Calculated properties

1. PaTiN3 [Pnma]: r²SCAN G-modulus 130.2 GPa, tensile modulus 332 GPa
2. Ti3W4B8 [Imm2]: r²SCAN G-modulus 236 GPa, tensile modulus 564 GPa
3. Bi8IrO15 [P1]: r²SCAN G-modulus 24 GPa, tensile modulus 61 GPa
4. Zn5FeScO8 [R3m]: r2SCAN+U G-modulus 52 GPa, tensile modulus 141 GPa
5. CaPd4Ga3 [P63/mmc]: r²SCAN G-modulus 35 GPa, tensile modulus 94 GPa
6. NaMgPS4 [I-4]: r2SCAN+rVV10 G-modulus 5 GPa, tensile modulus 15 GPa
7. HgGeSb2 [I-42d]: r²SCAN G-modulus 23 GPa, tensile modulus 60 GPa
8. FeCoAl4 [C2/m]: r²SCAN G-modulus 107 GPa, tensile modulus 262 GPa
9. K4PbO3(O2) [P-1]: r²SCAN G-modulus 14 GPa, tensile modulus 38 GPa
10. BiV2O5 [P2_1/c]: r2SCAN+U G-modulus 64 GPa, tensile modulus 167 GPa
11. BiWO4 [Pna2_1]: r2SCAN+U G-modulus 60 GPa, tensile modulus 150 GPa
12. Ta3Fe3BiSb2 [P3m1]: r²SCAN G-modulus 89 GPa, tensile modulus 230 GPa